Calculated properties

DFT-r2SCAN run on PtNi6Zn2 (space group C2/m), (100) surface, 11.3 Å film finished: density of states within about 0.2 eV of the Fermi level = 0.803 states/eV per atom, spin polarisation near the Fermi level = -50.66 %, largest spin moment on one atom = 0.961 μB
DFT-HSE06 run on rhombohedral cobalt tin fluoride (CoSnF₆) (space group R3̄), (101̄0) surface, 4.5-Å-thick slab finished: calculated band gap = 1.76 eV
DFT-r2SCAN run on tetragonal intermetallic YV₄Fe₈ (space group I4/mmm), neutral Fe vacancy defect (Va_Fe) (site 1 of 2), 26-atom supercell (remark: doubtful) finished: density of states within about 0.4 eV of the Fermi level = 0.819 states/eV per atom, spin polarisation near the Fermi level = -16.70 %, net spin moment of the cell = 19.55 μB, largest spin moment on one atom = 2.659 μB
MACE-MPA-0 (machine-learned potential) run on Ca2Zn3InGa4 (space group C222), Hf substituting for Ca, 1 in 6 finished: substitution energy = 1.73 eV
DFT-HSE06 run on trigonal copper hafnium phosphide (Cu₂HfP₂) (space group P3̄m1), (101̄1) surface, 8.6-Å-thick slab finished: work function = 5.47 eV
DFT-HSE06 run on Ge5Si3C2 (space group Imm2), (100) surface, 7.2 Å film (remark: doubtful: it includes the strain energy of another functional's geometry) finished: surface energy = 1.15 J/m2
PET-OMat-S (machine-learned potential) run on tetragonal intermetallic W₂IrRh (space group I4/mmm), neutral Ir vacancy defect (Vac_Ir), 32-atom supercell, referenced to the pure elements finished: defect formation energy = 3.90 eV
PET-OMat-S (machine-learned potential) run on Al6P3AsSb2 (space group P3m1), Hg substituting for Al (site 4 of 6), 1 in 18 finished: substitution energy = 1.08 eV
DFT-PBEsol run on monoclinic calcium pyrovanadate (space group C2/m), (110) surface, 16.7-Å-thick slab finished: ionization energy = 6.83 eV
HSE12s run on Ti3RhCo4Ir4 (space group P2/m) (remark: doubtful: the cell isn't fully relaxed) finished: calculated band gap = 0.00 eV
DFT-HSE06 run on monoclinic lanthanum platinum germanide (LaPtGe₂) (space group P2₁/m), Ga atom occupying a Ge lattice site (Ga_Ge) (3-fold site), sublattice concentration 1/16 finished: density of states within about 0.4 eV of the Fermi level = 0.313 states/eV per atom
OFR2 run on trigonal barium lanthanum nickel arsenide (BaLaNi₂As₂) (space group P3̄m1) finished: density of states within about 0.4 eV of the Fermi level = 0.666 states/eV per atom
sX-LDA run on tetragonal silver thallium iodide (AgTlI₂) (space group I4/mcm) finished: calculated band gap = 1.93 eV
r2SCAN+rVV10 run on trigonal Al₆AsIn₂Sb₇ (space group P3m1), Sn atom occupying a Sb lattice site (Sn_Sb) (site 6 of 7), sublattice concentration 1/28 (remark: doubtful: the moment doesn't fit the electron count, so bands are partly filled on this k-mesh) finished: calculated widest gap near the Fermi level = 0.270 eV, calculated gap between filled and empty levels = 0.000 eV
WC run on B1 zinc monoxide, neutral Zn vacancy defect (Vac_Zn), 32-atom supercell finished: net spin moment of the cell = 1.985 μB, largest spin moment on one atom = 0.135 μB
PBEsol+DMFT run on monoclinic cobalt ditelluride (space group C2/m), (100) surface, 9.6-Å-thick slab finished: largest lasting moment of a d shell in the paramagnet = 0.361 μB, largest instantaneous moment of a d shell = 1.407 μB, mass enhancement of the quasiparticles = 1.552
HSE03+SOC run on ZrSe2I2 (space group C2/m), sheet, 2 layers finished: electron affinity = 4.29 eV
DFT-r2SCAN run on orthorhombic uranium iron boride (UFe₂B₆) (space group Immm), neutral B self-interstitial (Bᵢ), 27-atom supercell, referenced to the pure elements (remark: doubtful: it includes the strain energy of another functional's geometry) finished: defect formation energy = 3.15 eV
DFT-HSE06 run on tetragonal intermetallic YPt₂Cu (space group I4/mmm), Ta atom occupying an Y lattice site (Ta_Y), sublattice concentration 1/8 (remark: doubtful) finished: substitution energy = 0.82 eV
DFT-PBEsol run on rhombohedral CGe₄Sn₃ (space group R3m) finished: calculated band gap = 0.00 eV
OFR2 run on hexagonal iron zinc gallium carbide (Fe₄ZnGaC₂) (space group P6̄m2), neutral Fe on the Zn site (Fe_Zn), 32-atom supercell, referenced to the pure elements (remark: doubtful: it includes the strain energy of another functional's geometry) finished: defect formation energy = 0.55 eV
DFT-r2SCAN run on tetragonal zinc orthosilicate (space group I4̄2m), (101) surface, 8.1-Å-thick slab finished: surface energy = 0.80 J/m2
DFT-HSE06 run on monoclinic AsPtSb (space group P2₁/c), (001) surface, 6.3-Å-thick slab finished: calculated band gap = 0.00 eV
r2SCAN+SOC run on YHf4Ru5 (space group P4/mmm), (110) surface, 9.1 Å film finished: work function = 4.23 eV